Within optB88-vdW//rev-vdW-DF2, transfer of the cyclic CCHCHCHCH ligand from adsorbed Rh(cyclo[CCHCHCHCH])(C2H4)2 to the Rh(100) surface, giving Rh(C2H4)2* and cyclo[CCHCHCHCH]* (remark: the same calculation in rev-vdW-DF2 missed its lab check; an adsorbate's ring lies on the surface, and has nearly left its metal; the saddle has no imaginary mode on a rigid slab) is found to have a transition-state energy relative to the adsorbed reactant of 0.53 eV. the reaction Pt(CH3)3(Cp)* → Pt(CH3)3* + (Cp)* on Pt(111) was studied in rev-vdW-DF2 (remark: this method missed its lab check; only an estimate, as no saddle converged), where its transition-state energy relative to the adsorbed reactant equals 0.56 eV and its apparent activation energy relative to the gas-phase reactant equals -0.72 eV. the surface reaction CH3O_ads → HCHO_ads + H_ads on RuAl(110), Al/Ru termination was studied in RPBE//rev-vdW-DF2, where its transition-state energy relative to the adsorbed reactant equals 0.75 eV. Within r2SCAN+rVV10//rev-vdW-DF2, the surface reaction Al(dmap)I2* -> AlI2* + dmap* over the Al-terminated (10-11) surface of Ni2Al3 (dmap: 1-dimethylamino-2-propoxide) (remark: the same calculation in rev-vdW-DF2 missed its lab check; the barrier may be far too high, as the path may not begin at the reactant's lowest pose; DFT didn't follow the whole path; further bonds break past the saddle) is found to have a transition-state energy relative to the adsorbed reactant of 0.90 eV and an apparent activation energy relative to the gas-phase reactant of -1.20 eV.